First-principles data

- Mg2NbN3 (C2/c): AMSET without the carriers' screening of phonons (r²SCAN's bands fitted to HSE06's, with spin-orbit coupling) p-type carrier mobility at 600 K computed with AMSET 13 cm²/Vs, maximum p-type power factor at 600 K from AMSET 2.8 μW/(cm K²), Seebeck coefficient calculated with AMSET at 600 K and a hole concentration of 10¹⁹ cm⁻³ 301 uV/K, ZT_max (p-type, T = 600 K, κph assumed) 0.15, hole mobility μh at 600 K along the second-highest-mobility axis (AMSET) 13 cm²/Vs, Fröhlich scattering rate for holes in the pristine material at 600 K 182.6 per ps
- Tl2P2S6 (Immm): AMSET without the carriers' screening of phonons (r²SCAN's bands fitted to HSE06's, with spin-orbit coupling) p-type carrier mobility at 600 K computed with AMSET 1 cm²/Vs, maximum p-type power factor at 600 K from AMSET 3.2 μW/(cm K²), Seebeck coefficient calculated with AMSET at 600 K and a hole concentration of 10¹⁹ cm⁻³ 554 uV/K, ZT_max (p-type, T = 600 K, κph assumed) 0.18, hole mobility μh at 600 K along the second-highest-mobility axis (AMSET) 0.0 cm²/Vs, Fröhlich scattering rate for holes in the pristine material at 600 K 979.4 per ps
- Sr3Ga2P4 (C2/c): AMSET without the carriers' screening of phonons (r²SCAN's bands fitted to HSE06's, with spin-orbit coupling) p-type carrier mobility at 600 K computed with AMSET 21 cm²/Vs, maximum p-type power factor at 600 K from AMSET 3.7 μW/(cm K²), Seebeck coefficient calculated with AMSET at 600 K and a hole concentration of 10¹⁹ cm⁻³ 288 uV/K, ZT_max (p-type, T = 600 K, κph assumed) 0.19, hole mobility μh at 600 K along the second-highest-mobility axis (AMSET) 12 cm²/Vs, Fröhlich scattering rate for holes in the pristine material at 600 K 166.5 per ps
- orthorhombic dibismuth triselenide: AMSET without the carriers' screening of phonons (r²SCAN's bands fitted to HSE06's, with spin-orbit coupling) p-type carrier mobility at 600 K computed with AMSET 3 cm²/Vs, maximum p-type power factor at 600 K from AMSET 7.1 μW/(cm K²), Seebeck coefficient calculated with AMSET at 600 K and a hole concentration of 10¹⁹ cm⁻³ 489 uV/K, ZT_max (p-type, T = 600 K, κph assumed) 0.33, hole mobility μh at 600 K along the second-highest-mobility axis (AMSET) 4 cm²/Vs, Fröhlich scattering rate for holes in the pristine material at 600 K 324.2 per ps
- monoclinic In5TlS6 (P2_1/m): AMSET without the carriers' screening of phonons (r²SCAN's bands fitted to HSE06's, with spin-orbit coupling) p-type carrier mobility at 600 K computed with AMSET 12 cm²/Vs, maximum p-type power factor at 600 K from AMSET 2.6 μW/(cm K²), Seebeck coefficient calculated with AMSET at 600 K and a hole concentration of 10¹⁹ cm⁻³ 305 uV/K, ZT_max (p-type, T = 600 K, κph assumed) 0.15, hole mobility μh at 600 K along the second-highest-mobility axis (AMSET) 15 cm²/Vs, Fröhlich scattering rate for holes in the pristine material at 600 K 272.7 per ps
- zincblende indium monophosphide (F-43m): AMSET without the carriers' screening of phonons (r²SCAN's bands fitted to HSE06's, with spin-orbit coupling) p-type carrier mobility at 600 K computed with AMSET 51 cm²/Vs, maximum p-type power factor at 600 K from AMSET 40.8 μW/(cm K²), Seebeck coefficient calculated with AMSET at 600 K and a hole concentration of 10¹⁹ cm⁻³ 421 uV/K, ZT_max (p-type, T = 600 K, κph assumed) 1.04, hole mobility μh at 600 K along the second-highest-mobility axis (AMSET) 51 cm²/Vs, Fröhlich scattering rate for holes in the pristine material at 600 K 58.1 per ps
- tetragonal TlNaTe (P4/nmm): AMSET without the carriers' screening of phonons (r²SCAN's bands fitted to HSE06's, with spin-orbit coupling) p-type carrier mobility at 600 K computed with AMSET 12 cm²/Vs, maximum p-type power factor at 600 K from AMSET 19.7 μW/(cm K²), Seebeck coefficient calculated with AMSET at 600 K and a hole concentration of 10¹⁹ cm⁻³ 480 uV/K, ZT_max (p-type, T = 600 K, κph assumed) 0.78, hole mobility μh at 600 K along the second-highest-mobility axis (AMSET) 17 cm²/Vs, Fröhlich scattering rate for holes in the pristine material at 600 K 283.7 per ps
- monoclinic SbS2 (P2_1): AMSET without the carriers' screening of phonons (r²SCAN's bands fitted to HSE06's, with spin-orbit coupling) p-type carrier mobility at 600 K computed with AMSET 8 cm²/Vs, maximum p-type power factor at 600 K from AMSET 4.7 μW/(cm K²), Seebeck coefficient calculated with AMSET at 600 K and a hole concentration of 10¹⁹ cm⁻³ 392 uV/K, ZT_max (p-type, T = 600 K, κph assumed) 0.24, hole mobility μh at 600 K along the second-highest-mobility axis (AMSET) 6 cm²/Vs, Fröhlich scattering rate for holes in the pristine material at 600 K 227.0 per ps
- Mg2ZnBN3 (P63/mmc): AMSET without the carriers' screening of phonons (r²SCAN's bands fitted to HSE06's, with spin-orbit coupling) p-type carrier mobility at 600 K computed with AMSET 9 cm²/Vs, maximum p-type power factor at 600 K from AMSET 6.9 μW/(cm K²), Seebeck coefficient calculated with AMSET at 600 K and a hole concentration of 10¹⁹ cm⁻³ 431 uV/K, ZT_max (p-type, T = 600 K, κph assumed) 0.33, hole mobility μh at 600 K along the second-highest-mobility axis (AMSET) 13 cm²/Vs, Fröhlich scattering rate for holes in the pristine material at 600 K 216.2 per ps
- rhombohedral InCdPSe (R3m): AMSET without the carriers' screening of phonons (r²SCAN's bands fitted to HSE06's, with spin-orbit coupling) p-type carrier mobility at 600 K computed with AMSET 25 cm²/Vs, maximum p-type power factor at 600 K from AMSET 19.5 μW/(cm K²), Seebeck coefficient calculated with AMSET at 600 K and a hole concentration of 10¹⁹ cm⁻³ 402 uV/K, ZT_max (p-type, T = 600 K, κph assumed) 0.62, hole mobility μh at 600 K along the second-highest-mobility axis (AMSET) 29 cm²/Vs, Fröhlich scattering rate for holes in the pristine material at 600 K 98.3 per ps
- rhombohedral Bi2CaTe4 (R-3m): AMSET without the carriers' screening of phonons (r²SCAN's bands fitted to HSE06's, with spin-orbit coupling) p-type carrier mobility at 600 K computed with AMSET 39 cm²/Vs, maximum p-type power factor at 600 K from AMSET 3.0 μW/(cm K²), Seebeck coefficient calculated with AMSET at 600 K and a hole concentration of 10¹⁹ cm⁻³ 104 uV/K, ZT_max (p-type, T = 600 K, κph assumed) 0.14, hole mobility μh at 600 K along the second-highest-mobility axis (AMSET) 54 cm²/Vs, Fröhlich scattering rate for holes in the pristine material at 600 K 139.9 per ps
- cubic antiperovskite Sr3SbN: AMSET without the carriers' screening of phonons (r²SCAN's bands fitted to HSE06's, with spin-orbit coupling) p-type carrier mobility at 600 K computed with AMSET 24 cm²/Vs, maximum p-type power factor at 600 K from AMSET 4.5 μW/(cm K²), Seebeck coefficient calculated with AMSET at 600 K and a hole concentration of 10¹⁹ cm⁻³ 281 uV/K, ZT_max (p-type, T = 600 K, κph assumed) 0.21, hole mobility μh at 600 K along the second-highest-mobility axis (AMSET) 24 cm²/Vs, Fröhlich scattering rate for holes in the pristine material at 600 K 185.3 per ps
- 1T-ZrS2 (P-3m1), temperature: 600, bands: hse06, carriers: holes, doping: 19: AMSET without the carriers' screening of phonons (r²SCAN's bands fitted to HSE06's, with spin-orbit coupling) p-type carrier mobility at 600 K computed with AMSET 7 cm²/Vs, hole mobility μh at 600 K along the second-highest-mobility axis (AMSET) 3 cm²/Vs, Fröhlich scattering fraction for holes in the impurity-free crystal at 600 K 91 %, Fröhlich scattering rate for holes in the pristine material at 600 K 277.8 per ps, μp from AMSET at 600 K and 10¹⁹ holes/cm³ 6 cm²/Vs, AMSET-predicted p-type electrical conductivity at a carrier density of 10¹⁹ cm⁻³ and T = 600 K 10 S/cm
- tetragonal Au4SiO4 (P4_2/n): AMSET without the carriers' screening of phonons (r²SCAN's bands fitted to HSE06's, with spin-orbit coupling) p-type carrier mobility at 600 K computed with AMSET 7 cm²/Vs, maximum p-type power factor at 600 K from AMSET 10.5 μW/(cm K²), Seebeck coefficient calculated with AMSET at 600 K and a hole concentration of 10¹⁹ cm⁻³ 516 uV/K, ZT_max (p-type, T = 600 K, κph assumed) 0.50, hole mobility μh at 600 K along the second-highest-mobility axis (AMSET) 8 cm²/Vs, Fröhlich scattering rate for holes in the pristine material at 600 K 66.0 per ps
- tetragonal Sn2BeMgP4 (I-4): AMSET without the carriers' screening of phonons (r²SCAN's bands fitted to HSE06's, with spin-orbit coupling) p-type carrier mobility at 600 K computed with AMSET 55 cm²/Vs, maximum p-type power factor at 600 K from AMSET 36.5 μW/(cm K²), Seebeck coefficient calculated with AMSET at 600 K and a hole concentration of 10¹⁹ cm⁻³ 421 uV/K, ZT_max (p-type, T = 600 K, κph assumed) 1.00, hole mobility μh at 600 K along the second-highest-mobility axis (AMSET) 57 cm²/Vs, Fröhlich scattering rate for holes in the pristine material at 600 K 51.5 per ps
- hexagonal CuCaAs (P6_3/mmc): AMSET without the carriers' screening of phonons (r²SCAN's bands fitted to HSE06's, with spin-orbit coupling) p-type carrier mobility at 600 K computed with AMSET 123 cm²/Vs, maximum p-type power factor at 600 K from AMSET 18.3 μW/(cm K²), Seebeck coefficient calculated with AMSET at 600 K and a hole concentration of 10¹⁹ cm⁻³ 241 uV/K, ZT_max (p-type, T = 600 K, κph assumed) 0.51, hole mobility μh at 600 K along the second-highest-mobility axis (AMSET) 168 cm²/Vs, Fröhlich scattering rate for holes in the pristine material at 600 K 66.3 per ps